First-principles data

Calculations on PtAuGa2 in C2/m with r²SCAN yield a colour CIELAB (L*) of 81, a colour CIELAB (a*) of 0.00, a colour CIELAB (b*) of 3 and a colour CIELAB (C*) of 3.

With r²SCAN, we obtain for tetragonal TaRh in P4/mmm a nearest neighbours (Ta–Rh) of 2.78 Å.

With r2SCAN+rVV10 shifted to the HSE06 gap, we obtain for tetragonal K$_{2}$AtF in P4/nmm an onset of direct absorption at 1 per μm of 4.54 eV, a computed onset above band gap of 0.03 eV, an onset of direct absorption at 10 per μm of 5.02 eV, a direct absorption at 589 nm of 0.00 per μm and an efficiency of an ideal solar cell 0.5 μm thick by direct absorption of 0.0 %.

Calculations on orthorhombic ordered Hf$_{0.5}$Ti$_{0.5}$Ir in Cmcm with r²SCAN yield a reflectance (450 nm) of 48 %, a reflectance (550 nm) of 52 %, a reflectance (633 nm) of 54 % and a reflectance (650 nm) of 54 %.